{"compound": "BaIrAs₂", "space_group": "Cmcm", "method": "PET-OMAD-S (machine-learned potential)", "polycrystalline shear modulus in the Voigt-Reuss-Hill approximation [GPa]": 29.70, "VRH-averaged elastic modulus E [GPa]": 80.06, "Poisson's ratio (Hill)": 0.348, "polycrystalline longitudinal elastic wave velocity vl [km s⁻¹]": 3.767, "polycrystalline shear wave velocity [km s⁻¹]": 1.821, "ΘD (elastic) [K]": 216.7}
{"compound": "Y₂BiO₂", "space_group": "I4/mmm", "system": "Cd on the Y site, with 10% cadmium", "method": "BEEF-vdW", "N(E) within ~0.4 eV of EF [states/eV per atom]": 0.151}
{"compound": "TaSnS₄", "space_group": "P2₁/m", "system": "sheet, 2-layer", "method": "rVV10", "N(E) within ~0.2 eV of EF [states/eV per atom]": 0.244}
{"compound": "SrNiCu₂", "space_group": "R3m", "system": "neutral Cu vacancy (site 1 of 2), simulation box of 32 atoms", "method": "DFT (r2SCAN)", "N(E) within ~0.4 eV of EF [states/eV per atom]": 0.518}